Ca3Pt2In3 (space group P-62m) by r2SCAN → quadrupole coupling size (In) 180 MHz, highest NQR line (In) 27.8 MHz
BiPdBa₄ (space group C2/c, monoclinic) by r2SCAN → quadrupole coupling size (Bi) 67.8 MHz, highest NQR line (Bi) 10.7 MHz
BaMn₃C₄O₁₂ (space group R32, rhombohedral) by r²SCAN+U → quadrupole coupling size (Mn) 9.75 MHz, highest NQR line (Mn) 2.91 MHz
Sc₂Th (space group R-3m, rhombohedral) by r2SCAN → quadrupole coupling size (Sc) 8.19 MHz, highest NQR line (Sc) 1.75 MHz